Computed values

Q: What does r2SCAN shifted to the HSE06 gap give for Li10ZnP4S16 in P1, triclinic?
A: The refractive index at 589 nm (at 49° from b) is 2.14, the refractive index at 589 nm (at 44° from c) is 2.15 and the refractive index at 589 nm (at 39° from a) is 2.16.

Task: estimate the r2SCAN result for CaY2Pt9 in R-3m, rhombohedral.
Answer: interband ε2 (3 eV) 12 and interband ε2 (5 eV) 5.7